Simulation summary

formula; symmetry; system; theory; E_vac − E_VBM [eV]
Ba7Pd(BO3)6; R-3; (10-11) surface, ending in B over O, from the bulk band edges; DFT (r2SCAN); 5.71
La5Mo2O12 (010); #1; terminated by 3 O (out of 4 O), with 2 La beneath, from the bulk band edges; hybrid DFT (HSE06); 3.92